Simulation summary

crystal, case, theory, remark, result
α-In2Se3-type Al2O3 monolayer, "relaxed from a polar start, fourfold metal below and sixfold above", DFT (LDA), not checked against measurements; another form is lower than the polar one, "lattice constant a 2.906 Å; vertical centre-to-centre distance between the highest and lowest atoms 4.22 Å; z of the middle anion minus the mean metal z 0.212 Å; P_2D (out of plane, positive upward) -35.51 pC/m; electric potential of the vacuum above relative to the vacuum below -4.011 V"
parallel GaSe homobilayer undergoing a sliding-induced stacking transition from AbbA BccB to AbbA CaaC, "under a vertical pressure of 4 GPa, sites lettered from the bottom, anions in capitals", DFT (LDA), not checked against measurements, "in-plane lattice constant held at the single-layer value 3.706 Å; change in the electrostatic potential jump, upper minus lower vacuum 121.4 mV; switchable 2D polarisation (half the magnitude of the change in vertical dipole per unit area) 0.538 pC/m; barrier to relative in-plane translation of the layers 52.00 meV per unit cell; area-normalised energy barrier to interlayer sliding 4.371 meV/Å^2; maximum lateral force per unit area during interlayer sliding 1022 MPa"